{"formula": "AlGa₃Mn₁₆Ti₄", "sg": "P-43m", "xc": "PBEsol", "total magnetic moment per atom [μ_B/atom]": 0.01}